* Sc3Ru2Ir (P-3m1), (10-10) surface, 3.9 Å film: r2SCAN+SOC electron work function 2.62 eV
* Y2GaTe (R-3m), (10-10) surface, 9.3 Å film: r²SCAN electron work function 3.19 eV
* alpha-NaFeO2-type CeKS2, barium incorporated on the cerium sublattice, 1 in 7: MS1 total spin magnetic moment of the cell 5 Bohr magnetons, maximum spin magnetic moment on a single atom 0.798 Bohr magnetons
* tetragonal Mn5V4Nb (P4/mmm, tetragonal), (101) facet, 11.3 Å film: PBEsol DOS within ~0.2 eV of EF 0.815 states/eV per atom
* tetragonal InCoRhHf (I-4m2, tetragonal), nickel incorporated on the cobalt sublattice, 1 in 8: PBEsol DOS within ~0.4 eV of EF 0.595 states/eV per atom, spin polarisation of the electronic states near the Fermi level 4.15 %, total spin magnetic moment of the cell 2.034 Bohr magnetons, maximum spin magnetic moment on a single atom 1.030 Bohr magnetons
* tetragonal HfMgN2 (I4_1/amd, tetragonal), zinc incorporated on the magnesium sublattice, 1 in 8: r2SCAN0 theoretical widest band gap in the vicinity of the Fermi level 2.928 eV, theoretical energy separation between the highest filled and lowest empty states 2.928 eV
* 1T-titanium diselenide: LAK DOS within ~0.4 eV of EF 0.254 states/eV per atom
* orthorhombic Zn6TiZr5 (Cmmm, orthorhombic): r²SCAN DOS within ~0.4 eV of EF 0.487 states/eV per atom
* MoSi2-type AlAu2: vdW-DF-cx DOS within ~0.2 eV of EF 0.233 states/eV per atom, average band velocity magnitude at EF 11.87 10⁵ m/s
* orthorhombic FeMo3Nb4 (Pmmm, orthorhombic): r²SCAN net magnetic moment μ 0.14 μB per atom
* orthorhombic zinc metasilicate (ZnSiO3) (Pnma, orthorhombic): MACE-MPA-0 (machine-learned potential) Debye temperature derived from elastic moduli 782.1 K
* monoclinic BiSc2SbS4 (C2, monoclinic): HSE06 (remark: doubtful: the cell and its end members may not have kept one structure) mixing energy relative to ScBiS2 and ScSbS2 in the C2/c structure -0.975 meV/atom